Simulation summary

DFT (PBE) predicts that the (11-20) surface of MoRu in P-6m2 (5.5 Å film) has an electron work function of 4.3 eV.
r2SCAN meta-GGA gives a Zn_Mg center (site 3 of 3) in hexagonal LiMg7 in P-6m2 ((0001)-oriented, in-plane biaxial strain of +0.5%, 1 of 21 sites doped) a density of states N(E) averaged over approximately EF ± 0.4 eV of 0.342 states/eV per atom.
DFT (PBEsol) predicts that the (001) surface of Ruddlesden-Popper Ba2ZrO4 in I4/mmm (13.4 Å film) has an electron affinity of 0.9 eV.
DFT (PBEsol) gives the (100) surface of CaFe2PAs in I4mm (7.7 Å film) a density of states N(E) averaged over approximately EF ± 0.2 eV of 0.816 states/eV per atom, a spin polarisation in the vicinity of the Fermi level of -18.32 % and a maximum local spin moment of 1.415 μ_B.
DFT (PBEsol) gives a V_Ta^0 center (site 1 of 2) in tetragonal Sr2CaTa3O9 in P4/mmm (simulation box of 30 atoms) a density of states N(E) averaged over approximately EF ± 0.4 eV of 0.073 states/eV per atom.
DFT-LDA gives a N_O center in orthorhombic HgO (1 in every 16 substituted) (remark: doubtful: it includes the strain energy of another functional's geometry) a substitution energy E_sub of 3.4 eV.
DFT-LDA predicts that the (11-20) surface of Ga3AlAs4 in P3m1 (8.0 Å film) (remark: doubtful: it includes the strain energy of another functional's geometry) has a surface energy σ of 0.8 J/m2.
PBEsol+D3(BJ) predicts that a Se_Cl center in a sheet of AlCl3 (doped with 16.7% selenium, biaxially strained in-plane by +1%) (remark: doubtful) has an E_vac − E_VBM of 6.8 eV.